{"formula": "ZrNbSe3Te", "sg": "Pm", "xc": "rVV10", "incompressibility [GPa]": 38}
{"formula": "RuPdAs", "sg": "F-43m", "xc": "PET-MAD-S 1.6 (machine-learned potential)", "incompressibility [GPa]": 177}